Computed values

We ran PBE+D3(BJ) on NbSSe (P-6m2) (+1.5% uniaxial strain along [1-100], other dimensions held) and found that its strain energy Es is 1.887 meV atom⁻¹ and its axial stress under uniaxial loading (tensile positive) is 2.401 GPa.

We ran PET-OMat-S (machine-learned potential) on monoclinic Ag3CsS2 (C2/m) (remark: without LO-TO splitting) and found that its top zone-centre optical mode is 258 cm^-1.

We ran DFT-PBEsol on wurtzite InAs (P63mc) (-3% biaxial strain in the (0001) plane, other dimensions held) and found that its average nearest-neighbor distance ⟨dNN⟩ is 2.580 angstrom, its smallest first-neighbour distance of indium is 2.580 angstrom and its longest In bond length in the first coordination shell is 2.602 angstrom.

We ran GFN1-xTB (tight binding) on In4P3As (Cm) and found that its incompressibility is 64 GPa.

We ran DFT-PBE on rhombohedral CoRh (R-3m) (+2% uniaxial strain along [11-20], other dimensions held) and found that its N(E) within ~0.2 eV of EF is 1.490 states/eV per atom, its average Fermi velocity is 3.403 10⁵ m/s, its spin polarization around the Fermi energy is -35.08 %, its maximum local spin moment is 1.939 μ_B, its strain energy Es is 5.705 meV atom⁻¹ and its axial stress under uniaxial loading (tensile positive) is 7.067 GPa.

We ran DFT-PBE on LaBiFe2O6 (R3) (-1.5% biaxial strain in the (11-20) plane) and found that its magnetic moment is 0.00 μB per atom.

When trigonal AgNaCl2 (P3m1) is calculated with DFT-PBE, the effective mass of electrons is 0.40 m0.

We ran DFT-PBE on tetragonal tantalum arsenide (TaAs) (I41md) (+1% biaxial strain in the (001) plane) and found that its strain energy Es is 3.145 meV atom⁻¹ and its average in-plane normal stress (+ tensile, − compressive) is 2.980 GPa.

When orthorhombic B2NP (Cmm2) is calculated with PBE+D3(BJ), the V/N is 12.6 Å³/atom.

We ran DFT (LDA) on orthorhombic Sn2In3 (Fmmm) and found that its formation energy is 0.01 eV/atom.

We ran DFT-r2SCAN on monoclinic zirconium silicate (ZrSiO4) (P2) (on the lattice of TiSiO4) and found that its effective mass of electrons is 0.88 m0.

When hexagonal ordered YIn0.5Ga0.5O3 (P-6m2) (+2% biaxial strain in the (0001) plane) is calculated with DFT-PBEsol, the V/N is 13.4 Å³/atom.